Calculated properties

formula & space group & case & theory & remark & electron work function [eV] \\
\hline
TaMoN2 & P-6m2 & (11-20) surface, 7.2 Å film & r2SCAN+SOC & - & 3.84 \\
Ga$_{5}$P$_{2}$As$_{2}$Sb (100) & C2, monoclinic & 4.5 Å film & DFT (LDA) & doubtful & 4.74 \\
Ti$_{2}$MnIn (110) & P4/mmm, tetragonal & 4.3 Å film & DFT-PBEsol & - & 4.38 \\
La$_{2}$PtAl$_{6}$Si$_{4}$ (10$\bar{1}$1) & R$\bar{3}$m, rhombohedral & 3.6 Å film & DFT-PBEsol & - & 4.11 \\